{"formula": "hexagonal-diamond Ge", "sg": "P63/mmc", "case": "at 1.5 GPa", "xc": "PBE", "remark": "doubtful: it includes the strain energy of another functional's geometry", "enthalpy referenced to the diamond-type (A4) structure [meV atom⁻¹]": 15.59}